First-principles data

Within hybrid DFT (HSE06), an As dangling bond backed by one each of As, Ga and In, with an S atom added, near the interface of Al2O3 on As-terminated In0.5Ga0.5As(001) (0.9 Å into the In0.5Ga0.5As from interface 1, the upper As-terminated (001) face of In0.5Ga0.5As against Al2O3) (remark: one site in one model; the passivant also bonds to other atoms) is found to have an integrated spin density in charge state 0 of 1 μ_B, a length of the shortest bond formed by the S atom, with As, charge state 0 of 2.257 angstrom, an IAO charge of the S atom, charge state 0 of -0.22 e and a largest atomic Hirshfeld spin population, on As, charge state 0 of 0.59 μ_B.

the S_O substitutional defect near the interface of amorphous HfO2 on 1L WS2 (3.0 Å into the amorphous HfO2 from interface 1, at a site bonded to 3 Hf) was studied in HSE06+D3(BJ) (remark: one site in one model), where its integrated spin density in charge state +2 equals 0.00 μ_B, its length of the shortest bond formed by the S atom, with O, charge state +2 equals 1.627 angstrom and its IAO charge of the S atom, charge state +2 equals 0.19 e.

Within hybrid DFT (HSE06), Si on C's site near the interface of nitrided SiO2 on the polar faces of 4H-SiC (3.1 Å into the 4H-SiC from interface 2, the C face, (000-1), of 4H-SiC against nitrided SiO2, at a site bonded to 4 Si) (remark: one site in one model) is found to have an integrated spin density in charge state +4 of 0.00 μ_B, a length of the shortest bond formed by the Si atom, with C, charge state +4 of 1.796 angstrom and an IAO charge of the Si atom, charge state +4 of 0.80 e.

V_O with added Cl near the a-HfO2/a-SiO2 interface (5.5 Å into the amorphous HfO2 from interface 1) was studied in hybrid DFT (HSE06) (remark: one site in one model), where its integrated spin density in charge state +1 equals 0.00 μ_B, its length of the shortest bond formed by the Cl atom, with Hf, charge state +1 equals 2.525 angstrom and its IAO charge of the Cl atom, charge state +1 equals -0.17 e.

an O vacancy with added F near the interface of SiO2 on Si0.75Ge0.25(110) strained to Si (0.3 Å into the amorphous SiO2 from interface 1) was studied in hybrid DFT (HSE06) (remark: one site in one model), where its integrated spin density in charge state 0 equals 1 μ_B, its length of the shortest bond formed by the F atom, with Si, charge state 0 equals 1.594 angstrom, its IAO charge of the F atom, charge state 0 equals -0.54 e and its largest atomic Hirshfeld spin population, on Si, charge state 0 equals 0.49 μ_B.

Within hybrid DFT (HSE06), an In vacancy near the interface of pseudomorphic In0.5Ga0.5As on InP(001) (6.7 Å into the InP from interface 1, at a site bonded to 4 P) (remark: one site in one model) is found to have an integrated spin density in charge state -3 of 0.00 μ_B and a shortest P-P distance across the vacancy in charge state -3 of 3.67 angstrom.

Within hybrid DFT (HSE06), interstitial H near the interface of amorphous La2O3 on amorphous HfO2 (0.7 Å into the amorphous La2O3 from interface 1, bonded to 1 O at charge +1, bonded to 1 Hf + 2 La at charge -1) (remark: one site in one model) is found to have an integrated spin density in charge state -1 of 0.00 μ_B, a length of the shortest bond formed by the H atom, with Hf, charge state -1 of 2.037 angstrom and an IAO charge of the H atom, charge state -1 of -0.27 e.

Within hybrid DFT (HSE06), Zr_Si near the o-Hf0.5Zr0.5O2(100)/a-SiO2 interface (1.5 Å into the amorphous SiO2 from interface 1, at a site bonded to 4 O) (remark: one site in one model) is found to have an integrated spin density in charge state -1 of 1 μ_B, a length of the shortest bond formed by the Zr atom, with O, charge state -1 of 1.910 angstrom, an IAO charge of the Zr atom, charge state -1 of 1.60 e and a largest atomic Hirshfeld spin population, on Zr, charge state -1 of 0.64 μ_B.

N substituting for O near the a-HfO2/a-InGaZn4O7 interface (6.5 Å into the amorphous InGaZn4O7 from interface 2, at a site bonded to 1 Ga + 1 In + 2 Zn) was studied in hybrid DFT (HSE06) (remark: one site in one model), where its integrated spin density in charge state +1 equals 0.00 μ_B, its length of the shortest bond formed by the N atom, with O, charge state +1 equals 1.428 angstrom and its IAO charge of the N atom, charge state +1 equals -0.68 e.

Within DFT (r2SCAN), an additional strontium atom in an amorphous SiBCN matrix containing 8% hydrogen (charge 0, mean over cells) (remark: the glass is a bond-switching model; the guest binds to a flaw of the glass in some cells) is found to have a total magnetic moment in the initial state of migration of 0.0 μ_B, a d_NN(Sr) in the initial state of migration of 2.44 angstrom and a network deformation energy of the glass in the initial configuration of the diffusion hop of 2.96 eV.

a Ga vacancy near the GaAs(110)/HfO2 interface (7.1 Å into the GaAs from interface 2, the lower (110) face of GaAs against HfO2, at a site bonded to 4 As) was studied in hybrid DFT (HSE06) (remark: one site in one model; the defect moves or rebonds away from this site), where its integrated spin density in charge state 0 equals 1 μ_B, its shortest As-As distance across the vacancy in charge state 0 equals 2.47 angstrom and its largest atomic Hirshfeld spin population, on Ga, charge state 0 equals 0.33 μ_B.

Within hybrid DFT (HSE06), N at an interstitial site near the interface between (001)-oriented silicon and its SiO2 overlayer in model 2 (1.3 Å into the Si from interface 1, bonded to 3 Si at charge +1, bonded to 3 Si at charge -1) (remark: one site in one model; the defect moves or rebonds away from this site) is found to have an integrated spin density in charge state 0 of 1 μ_B, a length of the shortest bond formed by the N atom, with Si, charge state 0 of 1.723 angstrom, an IAO charge of the N atom, charge state 0 of -1.05 e and a largest atomic Hirshfeld spin population, on Si, charge state 0 of 0.32 μ_B.